First-principles data

[PBEsol] Na3InCl6 (R-3, no. 148): incompressibility = 22 GPa
[MACE-MPA-0 (machine-learned potential)] Hf4RhZn (P4/mmm, no. 123): incompressibility = 141 GPa
[r2SCAN] FeGeN2 (P63/mmc, no. 194): incompressibility = 164 GPa
[PBEsol] LuZrPd2Sb2 (P-3m1, no. 164): incompressibility = 109 GPa
[PBEsol] Zn3WN4 (I-42m, no. 121): incompressibility = 164 GPa
[PBEsol] Ga6As5Sb (Pmm2, no. 25): incompressibility = 64 GPa
[MACE-MPA-0 (machine-learned potential)] Al2BiSbO8 (Cmmm, no. 65): incompressibility = 188 GPa
[PBEsol] Al4Sb3As (P-43m): incompressibility = 57 GPa
[r2SCAN] B5N4P (I-4): incompressibility = 311 GPa
[PBEsol] Ga3AlN3P (R3m, no. 160): incompressibility = 149 GPa
[HISS+SOC] Ra3BaO4 (Cmmm, no. 65): incompressibility = 75 GPa
[MACE-MPA-0 (machine-learned potential)] AlSc2In (Pmmm, no. 47): incompressibility = 67 GPa
[MACE-MPA-0 (machine-learned potential)] TiZrSb (I4mm): incompressibility = 122 GPa
[MACE-MPA-0 (machine-learned potential)] LaScOTe2 (P4/nmm, no. 129): incompressibility = 51 GPa
[PBEsol] WFe2ScN (P4/mmm): incompressibility = 198 GPa
[rev-vdW-DF2] Sr2AgHg (Amm2, no. 38): incompressibility = 29 GPa